{"compound": "(2×1)-reconstructed Si(100) carrying one H on every dimer atom", "system": "etch step (*Ge)2(*GeH)SiH + HCl(g) → (*Ge)(*GeH)SiHCl + *GeH (HCl breaking the Si-Ge back bond; Ge in place of three of the site's Si neighbours), cell area 1.18 nm²", "method": "HSE06-D3(BJ)//r²SCAN+rVV10", "remark": "r2SCAN+rVV10 missed its lab check on barriers; a lower path may exist; other bonds change too", "activation barrier (from the adsorbed state) [eV]": 1.43, "transition-state energy (relative to the separated reactants) [eV]": 1.21, "overall barrier (largest rise from any state to a later one) [eV]": 1.43}
{"compound": "gas-phase reaction Sn(NMe2)4 + H2O → Sn(NMe2)3(OH) + HNMe2", "method": "PBE0-D3(BJ)", "remark": "not checked against measurements; the reactants first form a complex; the barrier from the reactants' complex may be much higher", "activation enthalpy at 298 K (one step, from separated reactants) [kJ/mol]": -9.9, "activation entropy at 298 K and 1 bar (one step, from separated reactants) [J/(mol K)]": -150}
{"compound": "delta′-dititanium nitride", "system": "r2SCAN lattice parameters and atomic positions", "method": "DFT-PBEsol", "mean Fermi velocity [×10⁵ m/s]": 3.39}
{"compound": "W(CO)6 adsorption complex on OH-covered amorphous InGaZnO4, with 6.9 OH groups/nm²", "system": "molecular adsorption, coverage 0.86 nm⁻²", "method": "r²SCAN+rVV10", "remark": "one small patch, and a learned potential made the glass; the surface is metastable, as it has a lower form", "shortest hydrogen bond (O-H···O, from the surface's H to the acceptor) [Å]": 2.20, "largest change in W-C bond length on adsorption [Å]": 0.020}
{"compound": "the gas-phase ion-pair formation e⁻ + SiMe3(SH) → SiMe3⁺ + SH⁻ + e⁻", "method": "CCSD(T)//ωB97X-D3(BJ)", "remark": "not checked against measurements", "thermochemical threshold energy at 0 K [eV]": 8.04}
{"compound": "LaF3 surface with (0001) orientation", "system": "reaction La* + 3 F* + 2 SiCl4(g) → La vacancy + LaFCl2(g) + 2 SiFCl3(g) at a top La atom (originally bonded to 9 F), cell area 1.33 nm²", "method": "r²SCAN+rVV10", "remark": "this method missed its lab check on which materials etch", "overall reaction energy per atom removed [eV]": 5.27}
{"compound": "the gas-phase dissociative electron attachment e⁻ + SiF2I2 → SiFI2 + F⁻", "method": "r²SCAN-D4//ωB97X-D3(BJ)", "remark": "not checked against measurements", "thermochemical threshold energy at 0 K [eV]": 2.99}
{"compound": "the gas-phase ion-pair formation e⁻ + WHCl4 → WCl4⁺ + H⁻ + e⁻", "method": "CCSD(T)//ωB97X-D3(BJ)", "remark": "not checked against measurements", "thermochemical threshold energy at 0 K [eV]": 9.32}
{"compound": "gaseous Ge(CH2tBu)Cl3", "system": "name: trichloro(neopentyl)germane", "method": "r²SCAN-D4//ωB97X-D3(BJ)", "remark": "not checked against measurements; the ion is at best metastable", "adiabatic ionization energy [eV]": 9.45}
{"compound": "W(110) (clean surface)", "system": "reaction Si2Cl6 → Si2Cl3* + Cl* + Cl* + Cl* (in which further bonds part too), surface cell area 1.13 nm², p = 10 Pa", "method": "transition-state theory on optB88-vdW//r²SCAN+rVV10", "remark": "r2SCAN+rVV10 missed its lab check on sticking probabilities; a lower, reacted state exists; other bonds change too", "log10 of the net rate per site in s⁻¹, ignoring competing reactions (150 °C)": 4.1, "log10 of the net rate per site in s⁻¹, ignoring competing reactions (250 °C)": 3.7, "log10 of the net rate per site in s⁻¹, ignoring competing reactions (350 °C)": 3.1, "log10 of the net rate per site in s⁻¹, ignoring competing reactions (450 °C)": 2.7}
{"compound": "Cl at the Mo(110)/TiN(111) coincidence interface with Ti-terminated TiN", "system": "solute coverage 1 atom per 0.98 nm², 14:13 coincidence cell, 0.8° rotation, TiN strained 0.2% and -2.7%", "method": "DFT-r2SCAN", "remark": "not checked against measurements; an idealized interface, with no sites tried inside the TiN", "free-surface segregation energy from a substitutional site in bulk Mo (negative if bound) (solute on the TiN fracture surface) [eV]": -7.07}
{"compound": "gas-phase dissociative ionization e⁻ + Si(OH)(OtBu) → Si(OH) + OtBu⁺ (rearranged) + 2 e⁻", "method": "CCSD(T)//ωB97X-D3(BJ)", "remark": "not checked against measurements", "thermochemical threshold energy at 0 K [eV]": 10.85}
{"compound": "ordered Hf0.5Zr0.5O2", "space_group": "P-1", "system": "N at the O position, chemically ordered alloy, 2i lattice site, neighbour shell of 1 Hf, 2 Zr and 1 O with mean radius 2.20 Å", "method": "DFT-r2SCAN", "distance from the N atom to its nearest neighbour, Hf (charge 0) [Å]": 2.11, "displacement of the N atom from the lattice site (charge 0) [Å]": 0.04}
{"compound": "additional molybdenum atom in an a-C:H matrix with 36 atomic percent hydrogen", "system": "E_F − E_VBM = E_g/2", "method": "PBEsol on r²SCAN geometries", "remark": "not checked against measurements; the glass is a bond-switching model; no lower charge was tried; an electronic state is unsure", "most stable charge state [e]": 0.00}
{"compound": "Zr–N bond breaking by acid (H3O⁺) hydrolysis at an oxidized zirconium nitride surface in water (cluster model: ZrF3-NHZr(OH)3)", "system": "3 extra explicit H2O, [etchant] = 1 M, hydrolysis pathway", "method": "LC-ωPBE-D3(BJ)/SMD//B3LYP-D4", "remark": "this method missed its lab check; includes the metal's uptake of water; the metal may hold too few waters; forms with a further bridge, which can be much lower, were left out", "Gibbs energy of the reactant complex relative to the separated reactants (25 °C) [kJ/mol]": -166.9, "Gibbs energy of the transition state relative to the separated reactants (Zr-N breaks, 25 °C) [kJ/mol]": -106.2, "Gibbs energy of the product complex relative to the separated reactants (25 °C) [kJ/mol]": -234.9}
{"compound": "the reaction Me-amd* → CH3NC(CH2)NCH3* + H* on Si-terminated CoSi2(111)", "system": "Me-amd: N,N'-dimethylacetamidinate", "method": "rev-vdW-DF2", "remark": "not checked against measurements", "reaction energy (each species adsorbed separately) [eV]": 0.24}
{"compound": "the gas-phase ion-pair formation e⁻ + HfI → Hf⁺ + I⁻ + e⁻", "method": "B2GP-PLYP-D3(BJ)//ωB97X-D3(BJ)", "remark": "not checked against measurements; spin-contaminated; an atom's spin-orbit lowering may be too small", "thermochemical threshold energy at 0 K [eV]": 7.14}
{"compound": "amorphous HfO2 with 6.7×10¹⁴ F atoms/cm²", "system": "reaction Hf(CH3)2* + 2 F* → Hf vacancy + HfF2(CH3)2(g) at a top Hf atom (originally bonded to 5 F and 1 O), cell area 1.19 nm²", "method": "RPBE//r²SCAN+rVV10", "remark": "not checked against measurements; a state may be metastable; one patch of a glass that a learned potential made; the surface is metastable, as it has a lower form", "desorption energy of the etch product [eV]": 0.96}
{"compound": "amorphous indium gallium zinc oxide with an atomic ratio of In:Ga:Zn = 5:1:3", "system": "Ga atom (neighbours O at 1.80, 1.84 and 1.91 Å; H at 1.65 Å; nearest metal Zn at 3.15 Å; 1.65 Å from the defect) at an O vacancy holding one H (charge -1; as H on metal; the missing O was bonded to 2 In, 1 Ga and 1 Zn; nearest metals Ga at 2.0 Å, In at 2.2 Å, In at 2.2 Å, Zn at 2.3 Å and In at 3.4 Å)", "method": "r²SCAN ΔSCF", "remark": "not checked against measurements; a learned potential made the glass; it may ionize in a larger cell; metals trap two of the electrons, and in HSE06 such forms are almost never as stable as charge +1; without the cell's charged background, about 0.2 eV higher per unit of positive charge", "core-level Ga 2p binding-energy shift (relative to its element's mean in the defect-free film) [eV]": -0.20}
{"compound": "gas-phase reaction cyclo[C(CH3)(SiH3)CHCHCHCH] → cyclo[C(CH2)CHCHCHCH] + SiH4", "method": "ωB97M(2)//PBE0-D3(BJ)", "remark": "the same calculation in ωB97M-V missed its lab check on main-group barriers", "activation enthalpy at 298 K (one step) [kJ/mol]": 299.7}
{"compound": "ZnPd5P", "space_group": "P4/mmm", "system": "r2SCAN lattice parameters and atomic positions", "method": "r²SCAN + Boltzmann transport with a constant mean free path", "remark": "this method missed its lab check", "ordinary weak-field Hall coefficient at 295 K (negative if electron-like) (field along a) [×10⁻¹⁰ m³/C]": 3.73, "ordinary weak-field Hall coefficient at 295 K (negative if electron-like) (field along c) [×10⁻¹⁰ m³/C]": -0.281, "ordinary weak-field Hall coefficient at 295 K (negative if electron-like) (averaged over directions) [×10⁻¹⁰ m³/C]": 2.39}
{"compound": "amorphous ternary oxide containing gallium and zinc in a mole ratio of 1 to 5", "system": "O atom (neighbours Ga at 1.88 Å (which has 4 O), Ga at 1.89 Å (4 O), Zn at 2.06 Å (3 O), Zn at 2.31 Å (4 O); 3.66 Å from the defect) at an O vacancy holding one H (charge 0; as H on metal; the missing O was bonded to 1 Ga and 3 Zn; nearest metals Ga at 1.6 Å, Zn at 2.0 Å, Zn at 2.1 Å, Zn at 2.8 Å and Ga at 3.2 Å)", "method": "LAK on r²SCAN geometries", "remark": "a learned potential made the glass; this form is never the stable one in HSE06", "net s spin on the atom (in its PAW sphere) [electrons]": 0.005, "net p spin on the atom (in its PAW sphere) [electrons]": 0.035}
{"compound": "TaN (tantalum mononitride)", "space_group": "Fm-3m", "system": "C randomly substituted for N, 6% of N sites, equivalent to 2.9 per 100 total lattice sites", "method": "DFT-PBEsol", "remark": "the perfect host distorts too", "typical distance from C to the nearest C [Å]": 3.95, "typical distance from C to the nearest N [Å]": 2.95, "typical distance from C to the nearest Ta [Å]": 2.15, "typical distance from N to the nearest N [Å]": 2.88, "typical distance from N to the nearest Ta [Å]": 2.18, "typical distance from Ta to the nearest Ta [Å]": 2.86}
{"compound": "NiI* dissociation to Ni* and I* on the Ni(111) surface", "method": "rev-vdW-DF2", "remark": "this method missed its lab check", "activation barrier from the adsorbed reactant [eV]": 0.14}
{"compound": "dissociation of adsorbed CH2NH into CH2N* and H* on Si-terminated Mo3Si(110)", "method": "harmonic transition-state theory on rev-vdW-DF2", "remark": "this method missed its lab check on barriers", "log10 of the forward rate constant in s⁻¹ (200 °C)": 1.1, "log10 of the forward rate constant in s⁻¹ (300 °C)": 3.2, "log10 of the forward rate constant in s⁻¹ (400 °C)": 4.8, "log10 of the backward rate constant in s⁻¹ (300 °C, per site at unit coverages)": 3.8, "log10 of the reaction probability per collision from the gas (300 °C)": -0.5}
{"compound": "CH3NCH2 adsorbed on Sc/Si-terminated ScSi(010) (axes c < a < b)", "method": "detailed balance with unit sticking on rev-vdW-DF2", "remark": "this method missed its lab check on binding energies; the program warned about an electronic state", "log10 of the desorption rate constant in s⁻¹ (200 °C)": -1.5, "log10 of the desorption rate constant in s⁻¹ (300 °C)": 1.6, "log10 of the desorption rate constant in s⁻¹ (400 °C)": 3.8}
{"compound": "organosilicate glass (SiCOH) with CH3/Si = 1 (Si22C22O33H66 model)", "system": "reaction Si-O + H2O → Si-OH + H-O of one molecule with one Si-O bond, one representative site, d(Si–O) = 1.63 Å, ∠Si–O–Si = 148°, attacked Si bound to 3 O + 1 C, leaving O to 2 Si", "method": "transition-state theory on r²SCAN+rVV10", "remark": "not checked against measurements; the glass is a bond-switching model; rough, as the saddle's unstable mode wasn't resolved; no tunnelling or back reaction", "log10 of the prefactor in s⁻¹ (including the zero-point term, 900 °C)": 12.2}
{"compound": "isolated neutral Zn–Os diatomic system", "system": "lowest state identified, spin-unrestricted SCF", "method": "scalar-relativistic r²SCAN", "net number of unpaired spins (0.35 Å apart)": 0.00, "net number of unpaired spins (0.4 Å apart)": 0.00, "net number of unpaired spins (0.45 Å apart)": 0.00, "net number of unpaired spins (0.5 Å apart)": 0.00, "net number of unpaired spins (0.6 Å apart)": 0.00, "net number of unpaired spins (0.7 Å apart)": 0.00}
{"compound": "aqueous conversion of [Sc(OH)2(H2O)4]⁺ (octahedral, singlet) to [Sc(OH)2(H2O)5]⁺ (pentagonal bipyramidal, singlet)", "system": "H₂O(l) used to balance the equation", "method": "ωB97M-V/SMD//B3LYP-D4 with no outer waters", "remark": "not checked against measurements; a structure keeps a stray imaginary mode", "standard Gibbs energy change at 25 °C [kJ/mol]": 21.6}
{"compound": "freestanding ZrO2 membrane with (001) faces and 4 cation layers, derived from the polar oIII polymorph (Pca2_1)", "system": "P ∥ c, 2 H2O(ads) per face and 1 H⁺ transferred (+ face → − face) per 27 Å² cell", "method": "PBEsol on r²SCAN+rVV10 geometries", "remark": "not checked against measurements; rough, as the bare film leaves this phase", "energy change from the bare film (per cell, taking up H2O, negative if favorable) [eV]": -5.639}
{"compound": "reaction Ir(MeCp)(cod)(g) + 75/4 O2(g) → Ir(s) + 14 CO2(g) + 19/2 H2O(g)", "system": "cod: 1,5-cyclooctadiene", "method": "optB88-vdW//rev-vdW-DF2", "remark": "this method missed its lab check, putting depositions too far uphill", "electronic reaction energy [eV]": -78.01, "reaction free energy with each gas at 1 bar (200 °C) [eV]": -80.01, "reaction free energy with each gas at 1 bar (300 °C) [eV]": -80.52, "reaction free energy with each gas at 1 bar (400 °C) [eV]": -81.03}
{"compound": "gas-phase CO⁺ formation via e⁻ + CoBr(CO) → CoBr + CO⁺ + 2e⁻", "method": "ωB97M-V//ωB97X-D3(BJ)", "remark": "not checked against measurements; the double hybrid and the other functionals disagree", "thermochemical threshold energy at 0 K [eV]": 15.74}